First-principles data

The reaction Hf(OiPr)4 → C12H27HfO4* + H* (by C-H scission; Hf(OiPr)4 = tetraisopropoxohafnium) at a full inhibitor layer of butanethiol (bound by BuSH → C4H9* + S* + ½ H2; 2.7 per nm²), less one molecule per cell, on W (110), bare (1.48 nm² cell) was studied in r2SCAN+rVV10 (remark: an unconfirmed saddle; the inhibitors move aside, over an unknown barrier), where its transition-state C–H distance (reacting atoms) equals 1.44 Å, its transition-state C–W distance (reacting atoms) equals 2.44 Å and its transition-state H–W distance (reacting atoms) equals 1.83 Å.